K₂SrAu₄ in No. 166 | optB88-vdW | crystal density 8.32 g/cm³ | decomposition energy (negative if stable) 45 meV atom⁻¹ | density of states at the Fermi energy 0.26 per eV per atom
Gd4AsSe3 in R-3m | r2SCAN meta-GGA | crystal density 7.84 g/cm³ | decomposition energy (negative if stable) 8 meV atom⁻¹ | cohesive energy (E_coh) 5.31 eV atom⁻¹ | density of states at the Fermi energy 0.49 per eV per atom
CrNb(P₂O₇)₂ in No. 1 | r²SCAN+U | crystal density 3.07 g/cm³ | decomposition energy (negative if stable) 9 meV atom⁻¹
Mg₃NiO₄ in No. 221 | r2SCAN meta-GGA | crystal density 4.42 g/cm³ | decomposition energy (negative if stable) -10 meV atom⁻¹ | cohesive energy (E_coh) 5.19 eV atom⁻¹
Bi₅Se₅S₂ in No. 12 | r²SCAN+rVV10 | crystal density 7.44 g/cm³ | decomposition energy (negative if stable) 62 meV atom⁻¹ | cohesive energy (E_coh) 3.07 eV atom⁻¹ | density of states at the Fermi energy 0.30 per eV per atom
Sc₄SbTe₄ in No. 12 | r²SCAN+rVV10 | crystal density 5.42 g/cm³ | decomposition energy (negative if stable) 6 meV atom⁻¹ | cohesive energy (E_coh) 4.65 eV atom⁻¹ | density of states at the Fermi energy 0.30 per eV per atom
B20 RuGe | r2SCAN meta-GGA | crystal density 10.09 g/cm³ | decomposition energy (negative if stable) 7 meV atom⁻¹ | cohesive energy (E_coh) 5.35 eV atom⁻¹
CuCd₂GaTe₄ in No. 121 | r2SCAN meta-GGA | crystal density 5.79 g/cm³ | decomposition energy (negative if stable) 25 meV atom⁻¹ | cohesive energy (E_coh) 2.68 eV atom⁻¹
YbAgS₂ in No. 141 | r2SCAN meta-GGA | crystal density 6.81 g/cm³ | decomposition energy (negative if stable) -24 meV atom⁻¹ | cohesive energy (E_coh) 4.08 eV atom⁻¹ | density of states at the Fermi energy 0.89 per eV per atom
ScPtGe in Pnma | r2SCAN meta-GGA | crystal density 9.97 g/cm³ | decomposition energy (negative if stable) -90 meV atom⁻¹ | cohesive energy (E_coh) 5.68 eV atom⁻¹ | density of states at the Fermi energy 0.37 per eV per atom
Ag₂CdGeSe₃S in No. 8 | r²SCAN+rVV10 | crystal density 5.55 g/cm³ | decomposition energy (negative if stable) 22 meV atom⁻¹ | cohesive energy (E_coh) 3.22 eV atom⁻¹
KMgP in No. 129 | r2SCAN meta-GGA | crystal density 2.09 g/cm³ | decomposition energy (negative if stable) -167 meV atom⁻¹ | cohesive energy (E_coh) 2.79 eV atom⁻¹
NdZnAsO in P4/nmm | r2SCAN meta-GGA | crystal density 6.78 g/cm³ | decomposition energy (negative if stable) -92 meV atom⁻¹
CaAgInSe₃ in No. 8 | r²SCAN+rVV10 | crystal density 4.62 g/cm³ | decomposition energy (negative if stable) 148 meV atom⁻¹ | cohesive energy (E_coh) 3.65 eV atom⁻¹
SrNi2As2 in I4/mmm | r2SCAN meta-GGA | crystal density 6.46 g/cm³ | decomposition energy (negative if stable) -10 meV atom⁻¹ | cohesive energy (E_coh) 4.10 eV atom⁻¹ | density of states at the Fermi energy 0.63 per eV per atom
K₂CdGeS₄ in No. 5 | r2SCAN meta-GGA | crystal density 2.91 g/cm³ | decomposition energy (negative if stable) 41 meV atom⁻¹ | cohesive energy (E_coh) 3.30 eV atom⁻¹
Mn₃Al₅ in No. 123, no spin | r2SCAN meta-GGA | crystal density 4.89 g/cm³ | cohesive energy (E_coh) 3.46 eV atom⁻¹ | density of states at the Fermi energy 1.63 per eV per atom
NdCo4B in P6/mmm | r2SCAN meta-GGA | crystal density 8.47 g/cm³ | decomposition energy (negative if stable) 77 meV atom⁻¹ | density of states at the Fermi energy 0.52 per eV per atom
Y₂Co₃Ru in No. 166 | r2SCAN meta-GGA | crystal density 7.76 g/cm³ | decomposition energy (negative if stable) 22 meV atom⁻¹ | cohesive energy (E_coh) 4.96 eV atom⁻¹ | density of states at the Fermi energy 0.51 per eV per atom
PrRe4Si2 in Cmmm | r2SCAN meta-GGA | crystal density 12.97 g/cm³ | decomposition energy (negative if stable) 10 meV atom⁻¹ | density of states at the Fermi energy 0.61 per eV per atom
B3 beryllium telluride | r2SCAN meta-GGA | crystal density 5.01 g/cm³ | decomposition energy (negative if stable) -465 meV atom⁻¹ | cohesive energy (E_coh) 3.50 eV atom⁻¹ [measured: density = 5.09 g/cm³, cohesive energy = 661 kJ/mol (heats of formation)]
monazite-type bismuth phosphate in No. 14 | r2SCAN meta-GGA | crystal density 6.80 g/cm³ | decomposition energy (negative if stable) -89 meV atom⁻¹ | cohesive energy (E_coh) 4.91 eV atom⁻¹ [measured: BiPO4 (P21/m): density = 6.323 g/cm³]
CsSbTeO6 in Imma | r2SCAN meta-GGA | crystal density 5.94 g/cm³ | decomposition energy (negative if stable) -86 meV atom⁻¹ | cohesive energy (E_coh) 4.02 eV atom⁻¹
rock salt scandium phosphide | r2SCAN meta-GGA | crystal density 3.35 g/cm³ | decomposition energy (negative if stable) -268 meV atom⁻¹ | cohesive energy (E_coh) 5.40 eV atom⁻¹ | density of states at the Fermi energy 0.10 per eV per atom [measured: density = 3.364 g/cm³ (X-ray), cohesive energy = 1062 kJ/mol, or 5.503 eV per atom (heats of formation)]
CrNb₃S₆ in No. 182 | r2SCAN meta-GGA | crystal density 4.91 g/cm³ | decomposition energy (negative if stable) -40 meV atom⁻¹ | cohesive energy (E_coh) 5.37 eV atom⁻¹ | density of states at the Fermi energy 0.13 per eV per atom
Er₂GaSe in No. 63 | r²SCAN+rVV10 | crystal density 8.89 g/cm³ | decomposition energy (negative if stable) -16 meV atom⁻¹ | density of states at the Fermi energy 0.36 per eV per atom
SrAsP2 in C2/m | r2SCAN meta-GGA | crystal density 3.99 g/cm³ | cohesive energy (E_coh) 3.59 eV atom⁻¹ | density of states at the Fermi energy 0.026 per eV per atom
Fe₂TiGa in No. 225 | r2SCAN meta-GGA | crystal density 7.19 g/cm³ | decomposition energy (negative if stable) 103 meV atom⁻¹ | cohesive energy (E_coh) 4.40 eV atom⁻¹ | density of states at the Fermi energy 1.41 per eV per atom
L12 Cu3Ag in Pm-3m | r2SCAN meta-GGA | crystal density 9.58 g/cm³ | decomposition energy (negative if stable) 101 meV atom⁻¹ | cohesive energy (E_coh) 3.54 eV atom⁻¹ | density of states at the Fermi energy 0.29 per eV per atom
ZrGe₂O₆ in No. 136 | r2SCAN meta-GGA | crystal density 5.85 g/cm³ | decomposition energy (negative if stable) 124 meV atom⁻¹ | cohesive energy (E_coh) 5.74 eV atom⁻¹
AgCd₂AlSe₂S₂ in No. 8 | r²SCAN+rVV10 | crystal density 4.93 g/cm³ | decomposition energy (negative if stable) 100 meV atom⁻¹ | cohesive energy (E_coh) 3.35 eV atom⁻¹
Cd₄Al₆O₁₃ in No. 217 | r²SCAN+rVV10 | crystal density 4.22 g/cm³ | decomposition energy (negative if stable) 75 meV atom⁻¹ | cohesive energy (E_coh) 5.40 eV atom⁻¹